Simulation summary

Compound & System & Functional & Remark & Length of the O–H bond [Å] & min. O-Ga bond distance [Å] & Length of the longest oxygen–gallium bond [Å] & Distance from surface O to the bonded Zr atom of the adsorbate [Å] & Donated H-bond length (H···O) [Å] \\
\hline
hydroxylated (010) face of beta-Ga2O3 bearing 5.8 terminal and 5.8 bridging OH groups per square nanometer & surface O atom (bonded to H and 2 Ga, and to Zr of the adsorbate; donating an H bond to O; 1.7 Å below the adsorbate-free surface's top heavy atom) beside the adsorbed product of the step O-H* + Zr(NMe2)4 → O-Zr(NMe2)3* + HNMe2, adsorbate coverage of 0.73 per nm² & r2SCAN+rVV10 & the product may have lower forms & 0.99 & 1.91 & 1.97 & 2.63 & 1.69 \\